Calculated properties

HSE06 hybrid DFT gives silver on the gallium site in wurtzite gallium mononitride (charge -1, spin 1/2, about C3v symmetry, nucleus: Ga with 4 N at 1.88 to 1.96 Å, 3.87 Å from the atom with the most spin, mean of 6 alike) (remark: the isotropic part lacks core polarization) a ⁶⁹Ga principal hyperfine coupling constant (smallest in magnitude) of -6.37 MHz, a ⁶⁹Ga A-tensor eigenvalue of intermediate magnitude of -7.17 MHz and a largest-magnitude principal value of the ⁶⁹Ga hyperfine tensor of -7.51 MHz.